Calculated properties

SnGeSi6 (space group R3m, rhombohedral), at 2 GPa by GFN1-xTB (tight binding) (remark: without LO-TO splitting) -> highest phonon wavenumber at q = 0 (without LO–TO splitting) 473 1/cm
HfSi5N8 (space group Pm) by PET-MAD-S 1.6 (machine-learned potential) (remark: without LO-TO splitting) -> highest phonon wavenumber at q = 0 (without LO–TO splitting) 1116 1/cm
Cd2SSe (space group P-4m2, tetragonal) by DFT-r2SCAN (remark: without LO-TO splitting) -> highest phonon wavenumber at q = 0 (without LO–TO splitting) 250 1/cm
Ge3Si5 (space group Pmm2), +3% biaxial strain in the (001) plane by DFT-PBEsol (remark: without LO-TO splitting) -> highest phonon wavenumber at q = 0 (without LO–TO splitting) 451 1/cm
Zn2Cd2S3Se (space group P3m1, trigonal), +1.5% biaxial strain in the (0001) plane by Stillinger-Weber (force field) (remark: without LO-TO splitting) -> highest phonon wavenumber at q = 0 (without LO–TO splitting) 440 1/cm
GeSn5N8 (space group Pm, monoclinic) by SevenNet-0 (machine-learned potential) (remark: without LO-TO splitting) -> highest phonon wavenumber at q = 0 (without LO–TO splitting) 738 1/cm
NbZr2C (space group P63/mmc, hexagonal) by PET-OMat-S (machine-learned potential) (remark: without LO-TO splitting) -> highest phonon wavenumber at q = 0 (without LO–TO splitting) 542 1/cm
VGaCGe (space group P3m1, trigonal) by PET-OMat-S (machine-learned potential) (remark: without LO-TO splitting) -> highest phonon wavenumber at q = 0 (without LO–TO splitting) 767 1/cm